DFT results

* amorphous oxide of Ga and Zn in the atomic ratio 5:1, O atom (bonded to 2 Ga and 1 Zn; 3.76 Å from the defect) at interstitial H (charge +1; as a hydroxyl; nearest metals Ga at 2.5 Å, Ga at 2.5 Å, Ga at 2.8 Å, Zn at 3.1 Å and Zn at 3.3 Å): r²SCAN (remark: not checked against measurements; a learned potential made the glass; without the cell's charged background, about 0.2 eV higher per unit of positive charge; with the core hole its sign may differ) initial-state O 1s core-level shift (CLS) from the mean O binding energy in the defect-free film -0.06 eV, O 1s binding energy shift in the initial-state approximation, relative to the same atom without the defect 0.04 eV